{"formula": "orthorhombic scandium aluminum arsenide Sc₂AlAs₃ (001)", "sg": "Immm", "case": "17.2 Å film", "xc": "DFT-LDA", "remark": "doubtful: it includes the strain energy of another functional's geometry", "surface energy [J/m²]": 1.41}
{"formula": "tetragonal Zr-Pt-Zn compound Zr₂PtZn (110)", "sg": "P4mm", "case": "7.1 Å film", "xc": "MACE-MPA-0 (machine-learned potential)", "surface energy [J/m²]": 1.27}
{"formula": "cubic cesium silicofluoride (Cs₂SiF₆)", "sg": "Fm-3m", "case": "(110) facet, 9.4 Å film", "xc": "vdW-DF2", "surface energy [J/m²]": 0.28}
{"formula": "γ-tin difluoride (001)", "case": "6.2 Å film", "xc": "DFT (PBEsol)", "surface energy [J/m²]": 0.39}